First-principles data

Experimentally, unstrained GaN (wurtzite, P63mc) has a band gap of 3.45 eV (298 K). According to SCAN, wurtzite GaN (biaxial ε∥ = +3%, (11-20) plane) has a calculated smallest valence-to-conduction band gap at the same k-point of 1.670 eV. At the PBE0@PBE level, anti-Ruddlesden–Popper Bi2Ca4O (+3% axial strain in the [001] direction) shows a calculated smallest valence-to-conduction band gap at the same k-point of 2.606 eV. Measurements on unstrained InSb (zincblende, F-43m) find a band gap of 0.18 eV (298 K). At the r²SCAN level, cubic InSb (F-43m) (keeping the GaSb lattice) shows a calculated smallest valence-to-conduction band gap at the same k-point of 1.284 eV. Experiment gives unstrained OZn (zinc blende, F-43m) a band gap of 3.27 eV. At the MS2 level, B3 OZn (+3% axial strain in the [111] direction) shows a calculated smallest valence-to-conduction band gap at the same k-point of 0.573 eV.